DFT results

ferroelectric Pca2_1 Hf$_{0.5}$Zr$_{0.5}$O$_2$(001) film sandwiched between W(110) electrodes under short-circuit conditions, 8 cation planes thick, ordered alloy, bcc W strained to fit the film, abrupt single-domain model, polarization counted from cubic fluorite, with 1 O removed for each outermost cation at its top interface
functional: LDA on r2SCAN+rVV10 geometries
remark: not checked against measurements; such voltages were far off in lab checks, mostly with the wrong sign
built-in voltage (top electron barrier minus bottom, at zero displacement field): -0.60 V

a shorted capacitor of polar (Pca21) Hf0.5Zr0.5O2 (111) between Ru(0001) electrodes, 6 cation planes thick, ordered alloy, hcp Ru strained to fit the film, abrupt single-domain model, polarization counted from cubic fluorite, with 1/2 O added and 1/2 H added for each outermost cation at its top interface
functional: TASK on r2SCAN+rVV10 geometries
remark: not checked against measurements; such voltages were far off in lab checks, mostly with the wrong sign
built-in voltage (top electron barrier minus bottom, at zero displacement field): 0.46 V

ferroelectric Pca2_1 Hf$_{0.5}$Zr$_{0.5}$O$_2$(001) film sandwiched between Mo(110) electrodes under short-circuit conditions, 8 cation planes thick, ordered alloy, bcc Mo strained to fit the film, abrupt single-domain model, polarization counted from cubic fluorite, with 1/2 O added and 1/2 H added for each outermost cation at its top interface
functional: LDA on r2SCAN+rVV10 geometries
remark: not checked against measurements; such voltages were far off in lab checks, mostly with the wrong sign
built-in voltage (top electron barrier minus bottom, at zero displacement field): 0.14 V

a shorted capacitor of tetragonal (P4mm) PbTiO3 (001) between Pt(001) electrodes, 17 cation planes thick, ending in PbO, fcc Pt strained to fit the film, abrupt single-domain model, with Sr in place of all the outermost cations at its top interface
functional: r2SCAN+rVV10
remark: not checked against measurements; carriers spilled into the film in r2SCAN+rVV10, so barriers and fields reflect a pinned band edge, not the interface; such voltages were far off in lab checks, mostly with the wrong sign
built-in voltage (top electron barrier minus bottom, at zero displacement field): -0.48 V

tetragonal P4mm PbTiO$_3$(001) slab between two TiN(001) contacts held at the same potential, 16 cation planes thick, ending in TiO2 below and PbO above, rock-salt TiN strained to fit the film, abrupt single-domain model
functional: TASK on r2SCAN+rVV10 geometries
remark: not checked against measurements; the electrode is strained by up to 8.1%; sensitive to the k-mesh; carriers spilled into the film in r2SCAN+rVV10, so barriers and fields reflect a pinned band edge, not the interface; such voltages were far off in lab checks, mostly with the wrong sign
built-in voltage (top electron barrier minus bottom, at zero displacement field): 0.00 V

parallel-plate capacitor of wurtzite-type Al$_{0.67}$Sc$_{0.33}$N(0001) with both Pt(111) plates grounded, 8 cation planes thick, ordered alloy with zigzag chains of the rarer cation, fcc Pt strained to fit the film, abrupt single-domain model, with 1/3 N removed and 1/3 O added for each outermost cation at its top interface
functional: r2SCAN+rVV10
remark: not checked against measurements; such voltages were far off in lab checks, mostly with the wrong sign
built-in voltage (top electron barrier minus bottom, at zero displacement field): -0.27 V

parallel-plate capacitor of wurtzite-type Al$_{0.67}$Sc$_{0.33}$N(0001) with both Al(111) plates grounded, 8 cation planes thick, ordered alloy with zigzag chains of the rarer cation, fcc Al strained to fit the film, abrupt single-domain model, with 2/3 N added for each outermost cation at its top interface
functional: RPBE on r2SCAN+rVV10 geometries
remark: not checked against measurements; an electrode reconstructed; such voltages were far off in lab checks, mostly with the wrong sign
built-in voltage (top electron barrier minus bottom, at zero displacement field): -0.02 V

a shorted capacitor of polar (Pca21) Hf0.5Zr0.5O2 (001) between Ti-ended TiN(111) electrodes, 8 cation planes thick, ordered alloy, rock-salt TiN strained to fit the film, abrupt single-domain model, polarization counted from cubic fluorite, with Ti in place of all the outermost cations at its top interface
functional: LDA on r2SCAN+rVV10 geometries
remark: not checked against measurements; sensitive to spin; such voltages were far off in lab checks, mostly with the wrong sign
built-in voltage (top electron barrier minus bottom, at zero displacement field): 0.33 V